Computed values

crystal  space group  method  wavenumber of the lowest optical phonon at the Γ point [cm^-1]  maximum zone-center phonon frequency with LO-TO splitting [cm^-1]
orthorhombic CsBaSb  Pnma  r²SCAN+rVV10  36  132